Relaxed structures from a DFT study of interstitial Cr in ScAl7N8 (Cm)

They can include metastable forms and reference structures, such as a clean host or a free molecule. Learned potentials proposed many of the starting structures, and made any amorphous part.

A periodic cell (Al28CrN32Sc4, charge -3, net moment 5 μB), relaxed in DD-RSH-CAM with forces of up to 0.14 eV/Å left:
65
Lattice="-5.0116 6.3218 5.4805 5.0116 6.3218 -5.4805 -5.0257 6.3218 -5.484" pbc="T T T"
Al -0.012 11.021 -8.096
N -0.649 9.462 -7.353
Al -2.512 9.476 -7.321
Al -2.438 12.641 -7.335
N -0.555 12.642 -7.286
Sc 0.122 9.195 -5.482
N -3.126 9.549 -5.532
N -2.869 12.642 -5.501
N -3.127 15.734 -5.532
N -2.955 6.319 -5.399
N 2.252 9.524 -5.45
Al -5.025 9.559 -5.435
Sc -4.934 12.641 -5.419
Al -5.026 15.724 -5.435
Al -1.014 6.319 -5.032
Al 2.652 7.913 -4.571
Al -2.337 11.023 -4.642
N -0.46 11.069 -4.607
Al -2.337 14.26 -4.642
N -5.396 8.054 -4.424
Al -2.84 8.051 -4.411
N -5.54 11.027 -4.402
N -5.54 14.255 -4.402
N -5.396 17.23 -4.424
N -1.02 8.004 -4.261
N -2.889 10.959 -2.86
N -2.889 14.324 -2.86
N 1.968 4.748 -2.755
N 1.968 7.891 -2.756
Al 0.069 11.02 -2.822
Al 0.021 4.775 -2.748
Al 0.021 7.864 -2.748
Al -5.023 7.941 -2.615
Al -4.881 11.08 -2.604
Al -4.881 14.203 -2.605
N -3.168 4.731 -2.548
N -3.168 7.909 -2.549
Al -2.279 12.642 -2.072
N -0.413 12.642 -2.094
N -0.59 6.32 -1.874
N -5.661 9.499 -1.873
Al -7.588 12.642 -1.852
Al -2.366 3.17 -1.813
N -0.469 3.17 -1.802
Al -2.496 6.32 -1.775
Al -7.524 9.486 -1.84
Al -2.366 9.47 -1.813
N -0.469 9.469 -1.803
N -5.752 12.642 -1.779
Cr -4.103 12.641 -0.657
N -2.226 12.642 -0.054
Al -4.926 6.32 0.026
N -2.759 9.437 0.031
Sc -4.889 9.767 -0.002
Sc -0.152 12.642 -0.022
N -2.976 6.319 0.068
N -5.472 7.893 0.873
Al -2.361 11.049 0.909
Al -2.389 4.746 0.981
Al -2.389 7.893 0.98
Al -7.853 10.909 1.069
N -6.033 10.956 1.22
N -3.069 4.723 2.745
Al -4.942 7.942 2.659
N -3.069 7.917 2.745

A periodic cell (Al28CrN32Sc4, charge -3, net moment 3 μB), relaxed in DD-RSH-CAM with forces of up to 0.12 eV/Å left:
65
Lattice="-5.0116 6.3218 5.4805 5.0116 6.3218 -5.4805 -5.0257 6.3218 -5.484" pbc="T T T"
Al -0.024 11.027 -8.102
N -0.65 9.465 -7.351
Al -2.509 9.484 -7.316
Al -2.448 12.642 -7.329
N -0.563 12.638 -7.269
Sc 0.125 9.181 -5.458
N -3.12 9.538 -5.509
N 2.252 9.564 -5.47
N -2.876 12.64 -5.489
N -3.111 15.747 -5.499
N -2.894 6.319 -5.422
Al -5.037 9.52 -5.432
Sc -4.931 12.638 -5.416
Al -5.024 15.765 -5.438
Al -0.923 6.329 -4.95
Al 2.54 7.901 -4.63
Al -2.35 11.032 -4.617
N -0.478 11.075 -4.577
Al -2.354 14.244 -4.609
N -5.538 14.286 -4.46
N -5.442 8.035 -4.418
Al -2.809 8.03 -4.411
N -5.533 11.001 -4.441
N -5.443 17.242 -4.416
N -1.009 8.007 -4.196
N -2.928 11.018 -2.818
Al 0.111 11.027 -2.818
N -2.946 14.256 -2.804
Al 0.016 4.74 -2.679
N 1.945 4.752 -2.749
Al 0.019 7.897 -2.689
N 1.949 7.887 -2.732
Al -4.918 11.038 -2.656
Al -4.935 14.254 -2.686
N -3.176 4.727 -2.565
Al -5.043 7.93 -2.623
N -3.183 7.911 -2.558
Al -2.182 12.632 -2.054
N -0.354 12.642 -2.087
N -5.667 12.655 -2.005
N -0.599 6.319 -1.857
N -5.666 9.492 -1.872
Al -7.51 12.643 -1.868
N -0.479 3.129 -1.793
Al -2.385 3.16 -1.806
Al -2.512 6.32 -1.77
Al -7.519 9.474 -1.831
Al -2.386 9.48 -1.807
N -0.476 9.509 -1.793
Cr -4.11 12.653 -0.742
N -2.218 12.631 -0.122
Al -4.941 6.319 0.044
N -2.772 9.403 0.014
Sc -4.889 9.78 0.008
Sc -0.155 12.641 -0.003
N -2.989 6.32 0.074
N -5.497 7.883 0.906
Al -2.435 11.049 0.853
Al -2.379 4.747 0.968
Al -2.386 7.893 0.964
Al -7.8 10.936 1.069
N -5.996 10.97 1.279
N -3.034 4.718 2.747
Al -4.903 7.935 2.661
N -3.037 7.921 2.742

A periodic cell (Al28CrN32Sc4), relaxed in HSE06:
65
Lattice="-5.0116 6.3218 5.4805 5.0116 6.3218 -5.4805 -5.0257 6.3218 -5.484" pbc="T T T"
Al 0.005 11.048 -8.187
N -0.632 9.488 -7.412
Al -2.584 15.651 -7.399
Al -2.511 9.508 -7.328
Al -2.432 12.613 -7.305
N -0.522 12.636 -7.295
N -3.013 9.468 -5.468
Sc 0.004 9.456 -5.483
Sc -5.003 12.631 -5.46
N -2.94 12.634 -5.484
Al -4.972 15.814 -5.471
N -3.009 15.814 -5.476
Al -4.97 9.47 -5.438
N 2.074 9.466 -5.45
Al 2.572 7.882 -4.555
N -0.563 7.781 -4.51
Al -2.434 7.867 -4.546
N -5.579 7.96 -4.503
N -5.567 10.958 -4.483
Al -2.442 11.069 -4.543
N -0.551 11.135 -4.497
Al -2.438 14.214 -4.549
N -5.561 14.328 -4.512
N -5.553 17.309 -4.492
Al 0.013 7.834 -2.752
N 1.91 7.796 -2.77
Al 0.031 4.748 -2.728
N 1.951 4.753 -2.738
Al -4.978 7.905 -2.731
N -3.054 7.902 -2.727
Al -4.956 11.025 -2.704
N -3.049 11.042 -2.736
Al 0.07 11.082 -2.74
N -3.049 14.248 -2.725
Al -4.964 14.268 -2.748
N -3.112 4.722 -2.621
N -5.694 9.405 -1.953
N -0.621 6.303 -1.902
N -0.467 9.471 -1.851
Al -2.487 12.637 -1.858
N -0.594 12.643 -1.943
N -5.572 12.737 -1.89
Al -7.506 12.81 -1.932
Al -2.421 3.147 -1.783
N -0.516 3.16 -1.796
Al -2.499 6.327 -1.8
Al -2.39 9.482 -1.849
Cr -6.532 11.061 -0.908
Al -4.972 6.322 0.037
N -3.007 6.327 0.045
Sc -4.916 9.479 -0.015
N -2.845 9.494 -0.03
Sc -9.988 12.637 -0.021
N -7.918 12.614 -0.03
Al -4.945 12.596 0.009
N -3.004 12.625 -0.005
Al -2.417 7.938 0.919
Al -2.417 11.049 0.935
Al -2.42 4.717 0.957
N -5.589 7.807 0.975
N -5.649 11.12 1.045
Al -7.543 11.056 1.115
Al -5.014 7.909 2.726
N -3.112 7.979 2.696
N -3.016 4.762 2.778
